DD-RSH-CAM gives Pt substituting for Y in YAl3N4 in Cm, no. 8 (atomically ordered alloy) a shortest Pt–N bond length, q = +3 of 1.86 Å, an off-center distance of the Pt dopant, charge state +3 of 0.09 Å, a shortest Pt–N bond length, q = +2 of 1.92 Å, an off-center distance of the Pt dopant, charge state +2 of 0.06 Å, a shortest Pt–N bond length, q = +1 of 1.98 Å and an off-center distance of the Pt dopant, charge state +1 of 0.09 Å. DFT-r2SCAN gives Pt substituting for Al in Al7BN8 in Cm, no. 8 (alloy with ordered site occupancy, 4b crystallographic site with 4 adjacent nitrogen atoms, 1.90 Å away on average) (remark: this charge state isn't settled) a shortest Pt–N bond length, q = +3 of 1.97 Å and an off-center distance of the Pt dopant, charge state +3 of 0.48 Å.